Calculated properties

Formula, Symmetry, Functional, Remark, Result
trigonal Sc3In5BAl3N12, "P31m, no. 157", r2SCAN meta-GGA, -, hole effective mass m_h* harmonically averaged over directions 0.852 mₑ
monoclinic Na4SiGeO6, "Cm, no. 8", DFT (PBEsol), -, hole effective mass m_h* harmonically averaged over directions 3.683 mₑ; modulus of rigidity (Hill average) 31.21 GPa; VRH-averaged elastic modulus E 79.93 GPa; highest zone-center phonon frequency of the computed cell 987.8 cm-1; mixing enthalpy with respect to Cmc21 Na2SiO3 and Cmc21 Na2GeO3 2.96 meV per atom; Poisson's ratio (Voigt–Reuss–Hill average) 0.281
monoclinic thallium strontium lead iodide Tl2SrPbI6, "C2/m, no. 12", AM05, doubtful, hole effective mass m_h* harmonically averaged over directions 0.749 mₑ
monoclinic magnesium cadmium zinc oxide MgCdZn6O8, "Pm, no. 6", AM05, -, hole effective mass m_h* harmonically averaged over directions 0.638 mₑ; mixing enthalpy with respect to Pm MgZn3O4 and Pm CdZn3O4 3.571 meV per atom